Simulation summary

| Formula | System | Theory | Remark | Core-level Cu 2p3/2 binding energy (from the Fermi level, calibrated to one measured line) [eV] | Core-level Cu 2p3/2 binding-energy shift (relative to the substrate's own line) [eV] |
|---|---|---|---|---|---|
| bare Cu(100) | surface Cu atom (bonded to H and 8 Cu, and to Si of the adsorbate; 0.1 Å above the adsorbate-free surface's top heavy atom; Cu-Cu 2.47 to 2.68 Å, Cu-adsorbate Si 2.38 Å; one of 2 alike) beside reacted SiH4 (split into SiH2 (on Cu) and 2 × H (on Cu)), coverage 0.99 per nm² | PBEsol ΔSCF on r²SCAN+rVV10 geometries | its lab check passed, but had no case like this; other products may be lower | 933.09 | 0.28 |